DFT results

At the PBE+D3(BJ) level, a two-dimensional crystal of CdI2-type HfSe2 (5L) shows a VBM depth below vacuum of 5.4 eV. According to LDA, NiCo2S4 in I41/amd has a N(E) within ~0.4 eV of EF of 0.532 states/eV per atom. According to HSE06@PBE, a (10-10) slab of Mg2SnZn3S3Se3 in P31m, trigonal (slab thickness = 12.1 Å) has a calculated minimum direct band gap of 2.163 eV. At the PBEsol level, a (0001) slab of dhcp Cu (slab thickness = 6.2 Å) (remark: doubtful: the k-mesh, or the interpolation on it, may be too coarse) shows a work function of 4.9 eV. Measurements on Cu (Fm-3m) find a work function of 4.6 eV (typical value). According to PW91, a neutral Ge vacancy (site 2 of 2) in Ge2SiN4 in Cc (28-atom cell, from the pure elements) (remark: doubtful: it includes the strain energy of another functional's geometry) has a defect formation energy of 7.0 eV. According to vdW-DF-C09, Pb replacing In in Li2PdIn in F-43m, cubic (on 1 of 8 sublattice sites) (remark: doubtful: it includes the strain energy of another functional's geometry) has an energy of substitution of 0.2 eV. At the mBJ level, C replacing N in willemite-II Si3N4 in I-43d, cubic (on 1 of 16 sublattice sites) shows a net spin magnetisation per cell of 1 Bohr magnetons and a largest local magnetic moment (spin contribution) of 0.410 Bohr magnetons. According to MACE-MPA-0+D3(BJ) (machine-learned potential), GeSi3O8 in P3 has an average volume per atom of 16 A^3/atom.